Computed values

According to r2SCAN+rVV10, TiCuKTe3 (P21/m) has a bulk elastic modulus of 29 GPa.